{"formula": "BN", "sg": "F-43m", "case": "Mg_B-C_B, charge -1, spin 1/2, about C1 symmetry, nucleus: B with 4 N at 1.54 to 1.57 Å, 2.31 Å from the atom with the most spin", "xc": "DD-PBE0 on HSE06 geometries", "remark": "this charge is never the stable one", "isotropic ¹¹B hyperfine coupling constant [MHz]": 14.6, "axial part b of the boron-11 hyperfine tensor (where A∥ = a + 2b) [MHz]": 1.27, "¹¹B quadrupolar coupling constant C_Q [MHz]": 0.28, "N↑ − N↓ in the atom's Voronoi cell [electrons]": 0.021}